Q: What does r²SCAN+D3(BJ) give for C₈H₉NSe (P1̄) (at 1 GPa)?
A: The longest distance from C to its first shell of neighbours is 1.496 Å and the change in volume is -8.063 %.